Calculated properties

Task: estimate the PBEsol ΔSCF on r2SCAN+rVV10 geometries result for a Cl atom (in ClHSi; bonded to Si, and to Ru of the surface) of reacted SiH2Cl2 (split into ClHSi (on O and Ru), H (on Ru) and Cl (on Ru)) on O-precovered Ru(0001) (0.25 ML, hcp sites, 2×2) (areal coverage of 0.99 per square nanometer) (remark: not checked against measurements; other products may be lower).
Answer: Cl 2p3/2 BE shift (after adding the work function of the surface without adsorbates, reference: Cl attached to Si in SiH2Cl2 vapor) -2.27 eV

Task: estimate the PBEsol ΔSCF on r2SCAN+rVV10 geometries result for a Cl atom (bonded to Al) of intact adsorbed AlMe2Cl on low-cristobalite SiO2(101) with surface Si–CH3 species at an areal density of 4.9 nm⁻² (areal coverage of 0.61 per square nanometer) (remark: not checked against measurements).
Answer: core-level Cl 2p3/2 binding-energy shift (relative to Cl bonded to Al in gaseous AlMe2Cl) -2.05 eV

Q: What does PBEsol ΔSCF on r2SCAN+rVV10 geometries give for a Cl atom (bonded to Al, and to Mo of the surface; one of 2 alike) of intact adsorbed AlCl3 on Mo(110), with half a layer of O in threefold hollows (2×1) (coverage 0.89 per nm²) (remark: not checked against measurements; at best metastable, as a reacted form is lower)?
A: The Cl 2p3/2 BE shift (after adding the work function of the surface without adsorbates, reference: Cl attached to Al in AlCl3 vapor) is -2.10 eV.

Q: What does PBEsol ΔSCF on r2SCAN+rVV10 geometries give for a Cl atom (bonded to Al; accepting an H bond from N) of intact adsorbed AlMe2Cl on dimerized Si(100) (2×1) fully covered by NH2/H pairs, one per dimer, with the NH2 groups in line along one side of the row (areal coverage of 0.85 per square nanometer) (remark: not checked against measurements)?
A: The core-level Cl 2p3/2 binding-energy shift (relative to Cl bonded to Al in gaseous AlMe2Cl) is -2.61 eV.